We ran r²SCAN ΔSCF on r²SCAN+rVV10 geometries on an N atom (bonded to 2 C and Zr; N-C 1.45 to 1.46 Å, N-Zr 2.08 Å) of intact adsorbed Zr(NEtMe)4 on bare Cu(111) surface (θ = 0.67 nm⁻²) (remark: not checked against measurements; the hole is probably overscreened in this small cell; a charge-transfer final state, so the main line may lie higher) and found that its core-level N 1s binding-energy shift (relative to N bonded to 2 C and Zr in gaseous Zr(NEtMe)4, after adding the adsorbate-free surface's work function) is 0.04 eV and its final-state (screening) part of the N 1s shift (relative to N bonded to 2 C and Zr in gaseous Zr(NEtMe)4, after adding the adsorbate-free surface's work function) is -1.48 eV.